When trigonal Pd2PtF9 [P321] is calculated with r2SCAN (remark: doubtful: it includes the strain energy of another functional's geometry), the enthalpy of formation is -1.35 eV atom⁻¹.